When Zn23TiSe24 (space group P3m1) is calculated with HSE06, the calculated band gap Eg is 1.13 eV.